Calculated properties

crystal, space group, system, theory, remark, result
ordered Hf0.5Ti0.5IrSi2, Pm, at 4.5 gigapascals, RPBE, -, density of states within about 0.2 eV of the Fermi level 0.531 states/eV per atom
W2Ru3, R-3m, -, PBE, -, density of states within about 0.2 eV of the Fermi level 1.191 states/eV per atom
KLaHfNbO6, F-43m, at 4.5 gigapascals, PBE, -, density of states within about 0.2 eV of the Fermi level 0.258 states/eV per atom
B2 CoGa, Pm-3m, -, PBEsol, -, density of states within about 0.2 eV of the Fermi level 0.697 states/eV per atom; mean Fermi velocity 2.532 10⁵ m/s; shear modulus (Hill average) 75.30 GPa; Young's modulus (Hill average) 201.0 GPa; elastic constant C11 249.9 GPa; elastic constant C12 178.3 GPa
Mo2Ru5Co, Amm2, -1% biaxial strain in the (010) plane, PBE, -, "density of states within about 0.2 eV of the Fermi level 0.875 states/eV per atom; energy relative to the unstrained cell 5.238 meV/atom; mean in-plane stress, positive in tension -5.824 GPa"
BiSbO4, P-4m2, -, vdW-DF-C09, -, density of states within about 0.2 eV of the Fermi level 0.286 states/eV per atom
NdO, Fm-3m, -, rSCAN, doubtful, density of states within about 0.2 eV of the Fermi level 0.762 states/eV per atom; spin polarisation near the Fermi level 64.02 %
AgGaSSe, P-6m2, -, PBE+D3(BJ), -, density of states within about 0.2 eV of the Fermi level 0.392 states/eV per atom
MoAg, Cmmm, (010) in-plane biaxial strain of -2.4%, PW91, doubtful: it relaxed to a cell whose proportions differ from the given one's by over 8%, "density of states within about 0.2 eV of the Fermi level 0.741 states/eV per atom; mean Fermi velocity 5.348 10⁵ m/s; energy relative to the unstrained cell 11.76 meV/atom; mean in-plane stress, positive in tension -5.122 GPa"
Ni3Cu, Cmmm, -, PBE, -, density of states within about 0.2 eV of the Fermi level 1.278 states/eV per atom; mean Fermi velocity 2.734 10⁵ m/s; spin polarisation near the Fermi level -66.74 %; largest spin moment on one atom 0.613 μB; energy relative to the R-3m structure 63.01 meV/atom
post-perovskite CaIrO3, -, at 8 gigapascals, PBEsol, doubtful, density of states within about 0.2 eV of the Fermi level 0.591 states/eV per atom; largest spin moment on one atom 0.207 μB
CsCl-type MgSc, -, [110] axis strained uniaxially by -2%, PBEsol, -, "density of states within about 0.2 eV of the Fermi level 1.243 states/eV per atom; mean Fermi velocity 2.930 10⁵ m/s; energy relative to the unstrained cell 1.451 meV/atom; uniaxial stress, positive in tension -1.109 GPa"
Re3B, Cmcm, -, AM05, -, density of states within about 0.2 eV of the Fermi level 0.557 states/eV per atom
D0a TaNi3, -, [001] axis strained uniaxially by +1.5%, PBEsol, -, density of states within about 0.2 eV of the Fermi level 0.629 states/eV per atom
CuAl2-type Ta2Ni, -, -, TPSS, -, density of states within about 0.2 eV of the Fermi level 0.983 states/eV per atom
La2FeAlO6, P4/mmm, -, PBEsol, -, density of states within about 0.2 eV of the Fermi level 0.252 states/eV per atom; spin polarisation near the Fermi level -57.75 %; largest spin moment on one atom 2.067 μB
YSn3, Fm-3m, keeping the YCd3 lattice, PBEsol, -, density of states within about 0.2 eV of the Fermi level 0.735 states/eV per atom; elastic constant C11 26.32 GPa; elastic constant C12 176.0 GPa; elastic constant C44 16.55 GPa
Ti6GaBSb, P-6, -, PBEsol, -, density of states within about 0.2 eV of the Fermi level 0.681 states/eV per atom
MnV, P-6m2, -, PBEsol, -, density of states within about 0.2 eV of the Fermi level 1.694 states/eV per atom; mean Fermi velocity 2.633 10⁵ m/s; spin polarisation near the Fermi level -5.36 %; largest spin moment on one atom 1.275 μB
ScV2N2Br, P-6m2, [1-100] axis strained uniaxially by +3%, PW91, -, "density of states within about 0.2 eV of the Fermi level 0.808 states/eV per atom; energy relative to the unstrained cell 8.310 meV/atom; uniaxial stress, positive in tension 6.605 GPa"
1T-TiTe2, P-3m1, -, LDA, -, density of states within about 0.2 eV of the Fermi level 0.457 states/eV per atom; mean Fermi velocity 4.529 10⁵ m/s
Ta2NbMoP4, P3m1, "+4.5% biaxial strain parallel to (0001), zero out-of-plane strain", LDA (VWN), -, density of states within about 0.2 eV of the Fermi level 0.327 states/eV per atom
Ta3Mo, P4/mmm, (001) in-plane biaxial strain of -0.75%, PBEsol, -, density of states within about 0.2 eV of the Fermi level 1.080 states/eV per atom
Ge, -, sheet, LDA, doubtful, density of states within about 0.2 eV of the Fermi level 0.101 states/eV per atom
Nb3Au, Pm-3n, -, PBEsol, -, density of states within about 0.2 eV of the Fermi level 1.459 states/eV per atom
CrTe2, -, "nanosheet, uniaxially strained in-plane by +1%, normal to a shortest lattice vector", PBE, -, density of states within about 0.2 eV of the Fermi level 0.550 states/eV per atom; spin polarisation near the Fermi level 64.45 %; largest spin moment on one atom 2.895 μB
Fe6GaSn, P4/mmm, at 5 GPa, PBEsol, -, density of states within about 0.2 eV of the Fermi level 0.544 states/eV per atom; spin polarisation near the Fermi level -64.72 %; largest spin moment on one atom 2.303 μB
Sn2Si, Imma, [010] axis strained uniaxially by -0.5%, PBE, -, "density of states within about 0.2 eV of the Fermi level 0.111 states/eV per atom; energy relative to the unstrained cell 0.184 meV/atom; uniaxial stress, positive in tension -0.350 GPa"
CrIr3, Pm-3m, -, MS2, -, density of states within about 0.2 eV of the Fermi level 0.656 states/eV per atom; mean Fermi velocity 5.762 10⁵ m/s; spin polarisation near the Fermi level 39.26 %; largest spin moment on one atom 1.918 μB
CuIn4AuSn4, C2, (001) in-plane biaxial strain of +0.75%, PBEsol, "doubtful: the k-mesh, or the interpolation on it, may be too coarse", density of states within about 0.2 eV of the Fermi level 0.386 states/eV per atom
TiTaSi2, Pmmm, -, PW91, -, density of states within about 0.2 eV of the Fermi level 0.539 states/eV per atom; mean Fermi velocity 5.285 10⁵ m/s
Ti2VCN2, P-3m1, -, MS2, doubtful, density of states within about 0.2 eV of the Fermi level 0.435 states/eV per atom